First-principles data

Mg₃Al₂O₆ (space group R3m, #160)
functional: SevenNet-l3i5 (machine-learned potential)
K0: 155 GPa